First-principles data

Task: estimate the DFT (r2SCAN) result for Eu<sub>4</sub>MgSr (P4/mmm, tetragonal) (remark: without LO-TO splitting).
Answer: ω<sub>max</sub>(Γ) 175 cm^-1

Q: What does hybrid DFT (HSE06) give for C<sub>2</sub>MnSc (P4/nmm, tetragonal) (remark: doubtful; without LO-TO splitting)?
A: The ω<sub>max</sub>(Γ) is 1316 cm^-1.

Q: What does PET-OMat-S (machine-learned potential) give for FeO<sub>6</sub>Ti<sub>3</sub> (Cmc2<sub>1</sub>, orthorhombic) (remark: without LO-TO splitting)?
A: The ω<sub>max</sub>(Γ) is 597 cm^-1.

Q: What does CHGNet 0.3.0+D3(BJ) (machine-learned potential) give for C<sub>4</sub>H<sub>21</sub>NO<sub>6</sub> (P2<sub>1</sub>/m, monoclinic) (P = 2 GPa) (remark: without LO-TO splitting)?
A: The ω<sub>max</sub>(Γ) is 3212 cm^-1.

Q: What does MACE-MPA-0 (machine-learned potential) give for CLu<sub>2</sub>N<sub>2</sub>O<sub>2</sub> (P-3m1, trigonal) (remark: without LO-TO splitting)?
A: The ω<sub>max</sub>(Γ) is 2072 cm^-1.

Q: What does AM05 give for InLiO<sub>2</sub> (P6<sub>3</sub>/mmc, hexagonal) (remark: without LO-TO splitting)?
A: The ω<sub>max</sub>(Γ) is 889 cm^-1.

Q: What does SevenNet-l3i5 (machine-learned potential) give for Br<sub>2</sub>ClNa<sub>3</sub> (P-3m1, trigonal) (remark: without LO-TO splitting)?
A: The ω<sub>max</sub>(Γ) is 189 cm^-1.

Task: estimate the rVV10 result for TiSn2NbS8 (P3m1) (remark: without LO-TO splitting).
Answer: ω<sub>max</sub>(Γ) 358 cm^-1

Task: estimate the MACE-MPA-0 (machine-learned potential) result for AgTi<sub>4</sub> (R-3m, rhombohedral) (remark: without LO-TO splitting).
Answer: ω<sub>max</sub>(Γ) 215 cm^-1

Q: What does MACE-MPA-0 (machine-learned potential) give for Au<sub>4</sub>MnPd<sub>3</sub> (Immm, orthorhombic) (remark: without LO-TO splitting)?
A: The ω<sub>max</sub>(Γ) is 186 cm^-1.

Q: What does rVV10 give for C<sub>6</sub>H<sub>22</sub>Br<sub>4</sub>N<sub>2</sub>Sn (P-1, triclinic) (P = 1 GPa) (remark: without LO-TO splitting)?
A: The ω<sub>max</sub>(Γ) is 3105 cm^-1.

Q: What does PET-OMat-S (machine-learned potential) give for CoNi<sub>5</sub>Pd<sub>3</sub>Pt (Pm, monoclinic) (remark: without LO-TO splitting)?
A: The ω<sub>max</sub>(Γ) is 250 cm^-1.

Q: What does hybrid DFT (HSE06) give for OSi<sub>3</sub>Ti<sub>4</sub> (Cmmm, orthorhombic) (remark: without LO-TO splitting)?
A: The ω<sub>max</sub>(Γ) is 512 cm^-1.

Task: estimate the HSEsol result for Lu3NbO7 (Pnma) (remark: without LO-TO splitting).
Answer: ω<sub>max</sub>(Γ) 946 cm^-1

Q: What does MACE-MPA-0 (machine-learned potential) give for In<sub>3</sub>Rh<sub>4</sub>Ti (I4/mmm, tetragonal) (remark: doubtful: it relaxed to a cell whose proportions differ from the given one's by over 8%; without LO-TO splitting)?
A: The ω<sub>max</sub>(Γ) is 206 cm^-1.

Task: estimate the PET-OMAD-S (machine-learned potential) result for Sn6Se5Te (P-3m1) (remark: without LO-TO splitting).
Answer: ω<sub>max</sub>(Γ) 145 cm^-1

Q: What does DFT (r2SCAN) give for Hg<sub>2</sub>SSnTe<sub>2</sub> (P3m1, trigonal) (remark: without LO-TO splitting)?
A: The ω<sub>max</sub>(Γ) is 205 cm^-1.

Task: estimate the MACE-MPA-0 (machine-learned potential) result for B<sub>7</sub>NP<sub>6</sub> (R3m, rhombohedral) (remark: without LO-TO splitting).
Answer: ω<sub>max</sub>(Γ) 815 cm^-1

Task: estimate the rVV10 result for C12H16Cl4N2O6Pt (P-1) (at 4 GPa) (remark: without LO-TO splitting).
Answer: ω<sub>max</sub>(Γ) 3518 cm^-1

Q: What does DFT (PBEsol) give for IrMnRuTi (P4<sub>2</sub>/mmc, tetragonal) (remark: without LO-TO splitting)?
A: The ω<sub>max</sub>(Γ) is 350 cm^-1.

Q: What does MACE-MPA-0 (machine-learned potential) give for AlHfInMgO<sub>6</sub> (R3, rhombohedral) (remark: without LO-TO splitting)?
A: The ω<sub>max</sub>(Γ) is 672 cm^-1.

Task: estimate the rVV10 result for C22Br14 (C2/m) (remark: without LO-TO splitting).
Answer: ω<sub>max</sub>(Γ) 2187 cm^-1

Q: What does SevenNet-l3i5 (machine-learned potential) give for BaHg<sub>4</sub>La<sub>2</sub> (Immm, orthorhombic) (remark: without LO-TO splitting)?
A: The ω<sub>max</sub>(Γ) is 102 cm^-1.

Task: estimate the MACE-MPA-0 (machine-learned potential) result for Al<sub>3</sub>Ca<sub>3</sub>O<sub>14</sub>Si<sub>2</sub>Ta (P321, trigonal) (remark: without LO-TO splitting).
Answer: ω<sub>max</sub>(Γ) 950 cm^-1